| formula | symmetry | method | remark | heat of formation [eV per atom] |
|---|---|---|---|---|
| RuNiGe | P4/nmm | SevenNet-0 (machine-learned potential) | - | -0.25 |
| WNbS2Se2 | P-6m2 | MS-PBEl | doubtful: it includes the strain energy of another functional's geometry | -0.70 |
| La2C2N4IBr | Pm | DFT (PBEsol) | - | -1.14 |
| Nb4TiN5 | Amm2 | DFT (PBEsol) | - | -1.38 |
| In5N2P3 | R3m | DFT (r2SCAN) | - | -0.09 |
| Ag2GaAlSe4 | I-42m | hybrid DFT (HSE06) | - | -0.64 |
| Mg2SSe | P-4m2 | DFT (r2SCAN) | - | -1.15 |
| Pt4S7Te | R3m | optB88-vdW | doubtful: it includes the strain energy of another functional's geometry | -0.44 |
| NbPt2Al3 | P4/mmm | DFT (LDA) | doubtful: it includes the strain energy of another functional's geometry | -0.75 |
| Lu2InGe | Amm2 | mBEEF | doubtful: it includes the strain energy of another functional's geometry | -0.61 |
| LaZn4Si3 | P4/mmm | hybrid DFT (HSE06) | doubtful: it includes the strain energy of another functional's geometry | -0.25 |
| InGeI2Br | Cm | WC | doubtful: it includes the strain energy of another functional's geometry | -0.57 |